DFT results

According to GLLB-SC, ScGaN2 (P3m1) has an electron band mass of 0.24 m₀.

According to LDA, Li₃VO₄ (P2/c) (-3% [010] uniaxial strain, lateral dimensions fixed) has an electron band mass of 3.18 m₀.

According to rVV10, C₁₆H₁₀ZnN₄S₄ (C2) ((010) in-plane biaxial strain of +2%) has an electron band mass of 2.84 m₀.

According to PBEsol, Bi₂WO₆ (Aea2) (+2% (100) biaxial strain, out-of-plane dimension fixed) (remark: doubtful) has an electron band mass of 1.30 m₀.

At the TASK level, CsYHgSe3 (Cmcm) (+1.5% uniaxial strain along [010]) shows an electron band mass of 0.39 m₀.

According to PBEsol+D3(BJ), CsNaTeSe (P3m1) has an electron band mass of 0.37 m₀.

According to r2SCAN, PbGe₄O₉ (C2) (+3.6% [100] uniaxial strain, lateral dimensions fixed) (remark: doubtful) has an electron band mass of 1.53 m₀.

At the r²SCAN+D3(BJ) level, C20H16Br2 (P-1) (at 6 GPa) shows an electron band mass of 1.09 m₀.

At the r2SCAN level, LiAgIn₂Se₄ (I4̄) ((100) in-plane biaxial strain of +1%) shows an electron band mass of 0.16 m₀.

At the r2SCAN level, urea (CH₄N₂O) shows an electron band mass of 0.77 m₀.

At the rev-vdW-DF2 level, RuO₄ (C2/c) shows an electron band mass of 2.44 m₀.

At the PBEsol level, Na₂BaMnP₂O₈ (P3̄m1) shows an electron band mass of 1.08 m₀.

According to AK13, BaAl2O4 (P6322) (+2.4% uniaxial strain along [0001]) has an electron band mass of 1.74 m₀.

At the optB88-vdW level, CdZnSnO₄ (Pmma) (-3% [001] uniaxial strain, lateral dimensions fixed) shows an electron band mass of 0.17 m₀.

At the rev-vdW-DF2 level, 2H-GaS (strained +4.5% in shear between [112̄0] and [11̄00]) shows an electron band mass of 0.40 m₀.

According to PBEsol+D3(BJ), C10H8N2 (P21/c) (at 4.5 GPa) has an electron band mass of 4.01 m₀.

According to PBEsol, Na₆PNbS₈ (P4̄m2) (remark: doubtful) has an electron band mass of 3.31 m₀.

According to PBEsol, Ca3TeO6 (R-3) has an electron band mass of 0.52 m₀.

At the PBEsol level, Cd₆S₅Te (R3) shows an electron band mass of 0.10 m₀.

According to PBEsol, In2NbVO8 (P2) (on the lattice of In2TaNbO8) has an electron band mass of 2.14 m₀.

According to TASK, C₂₀H₁₀I₈O₄ (P1̄) (remark: doubtful) has an electron band mass of 2.98 m₀.

According to r2SCAN, ZnAc₂O₄ (I4/mmm) ((001) in-plane biaxial strain of +1%) has an electron band mass of 0.50 m₀.

At the LAK level, Ga₃Al₂P₄Sb (Cm) (remark: doubtful) shows an electron band mass of 0.42 m₀.

At the r2SCAN level, Pb2ZrTiO6 (Fm-3m) (remark: doubtful) shows an electron band mass of 0.78 m₀.

According to r2SCAN, LaAlTa₂O₈ (I4̄) has an electron band mass of 1.64 m₀.

At the r2SCAN level, Al3LuSc2O9 (P3m1) shows an electron band mass of 0.80 m₀.

According to r2SCAN, Cs₄BiAsO₅ (Cm) has an electron band mass of 1.31 m₀.

According to mTASK, B₆As₅Sb (Cm) (remark: doubtful) has an electron band mass of 0.27 m₀.

At the PBEsol level, Ga4AlAsP4 (Imm2) (+4.5% shear strain between [100] and [010]) shows an electron band mass of 0.35 m₀.

According to GLLB-SC, hexagonal LiO has an electron band mass of 0.96 m₀.

According to PBEsol, CuFeBr₂I₂ (P1) has an electron band mass of 3.92 m₀.

At the MVS level, K₂CdSn (Cmcm) (remark: doubtful: the gap is so narrow that the bands may be inverted) shows an electron band mass of 0.58 m₀.